r2SCAN+rVV10 gives orthorhombic BaBi$_{2}$S$_{4}$ [Cmcm] an electric field gradient V$_{zz}$ at Ba of 7.60 ×10²¹ V/m², an EFG asymmetry parameter η at the Ba site of 0.08, an abs(C$_{Q}$) for Ba of 43.4 MHz, a frequency of the uppermost Ba NQR line of 21.7 MHz, an electric field gradient V$_{zz}$ at Bi of -13.1 ×10²¹ V/m² and an EFG asymmetry parameter η at the Bi site of 0.06.
r2SCAN+rVV10 predicts that rhombohedral FrGeAt$_{3}$ [R3m] has an electric field gradient V$_{zz}$ at Fr of 2.34 ×10²¹ V/m², an EFG asymmetry parameter η at the Fr site of 0.00, an electric field gradient V$_{zz}$ at Ge of -1.20 ×10²¹ V/m², an EFG asymmetry parameter η at the Ge site of 0.00, an abs(C$_{Q}$) for Ge of 5.68 MHz and a frequency of the uppermost Ge NQR line of 0.947 MHz.
r²SCAN predicts that hexagonal YRuIn [P$\bar{6}$2m] has an electric field gradient V$_{zz}$ at Y of 2.36 ×10²¹ V/m², an EFG asymmetry parameter η at the Y site of 0.52, an electric field gradient V$_{zz}$ at In of -2.54 ×10²¹ V/m², an EFG asymmetry parameter η at the In site of 0.45, an abs(C$_{Q}$) for In of 47.5 MHz and a frequency of the uppermost In NQR line of 7.78 MHz.
r2SCAN+U predicts that trigonal Sr$_{3}$Fe$_{2}$IrO$_{9}$ [P$\bar{3}$m1] has an electric field gradient V$_{zz}$ at Fe of 1.65 ×10²¹ V/m² and an EFG asymmetry parameter η at the Fe site of 0.00.